An O atom (bonded to 1 In, 1 Ga and 2 Zn; 3.94 Å from the defect) at an O vacancy (charge 0; the missing O was bonded to 1 In, 1 Ga and 2 Zn; nearest metals Ga at 1.7 Å, Zn at 1.8 Å, Zn at 2.3 Å, In at 2.4 Å and Zn at 3.2 Å) in am-InGaZnO₄ was studied in r2SCAN meta-GGA (remark: not checked against measurements; a learned potential made the glass; with the core hole its sign may differ), where its O 1s XPS binding energy shift (initial-state approximation) referenced to the mean of all O sites in the defect-free film equals -0.23 eV and its initial-state O 1s core-level binding energy shift relative to the same atom in the defect-free structure equals -0.10 eV.